Calculated properties

crystal; space group; case; method; remark; highest optical phonon frequency at Γ [cm^-1]
In4AgNi; P4/mmm; pressure: 1.5 GPa; PET-OMat-S (machine-learned potential); without LO-TO splitting; 182